At the r²SCAN on HSE06 geometries level, the Sr–N complex (Sr_Hf–N_O) in HfZrO₄ [Pc] (polar orthorhombic phase, Hf and Zr in alternate (001) planes, charge 0, spin 1/2, on the O site with 2 Hf and 1 Zr at a mean 2.11 Å, about C1 symmetry, nucleus: Sr with 7 O at 2.34 to 2.93 Å and 1 N at 2.70 Å, part of the defect, 2.7 Å from the atom with the most spin) shows a nuclear quadrupole coupling constant of ⁸⁷Sr of 82.0 MHz and a spin density integrated over the atom's Voronoi cell of 0.001 electrons.
According to DD-PBE0 on HSE06 geometries, Ag on Ti's site in tetragonal SrTiO3 [I4/mcm] (charge -2, spin 1/2, about Ci symmetry, nucleus: Sr with 12 O at 2.54 to 3.13 Å, 3.41 Å from the atom with the most spin, mean of 4 alike) (remark: some of the distortion may be the host's own) has a nuclear quadrupole coupling constant of ⁸⁷Sr of -17.9 MHz and a spin density integrated over the atom's Voronoi cell of -0.001 electrons.